Computed values

Within r2SCAN, the 193Ir Mössbauer spectrum of LaIr2Al3 (#63) is found to have an Ir isomer shift δ (vs. Ir metal) of 0.38 mm/s.